With r2SCAN+rVV10, we obtain for Zn3MgS2Se2 (Pmm2, orthorhombic) (cell parameters taken from CdZn3S2Se2) a computed electronic band gap of 2.2 eV.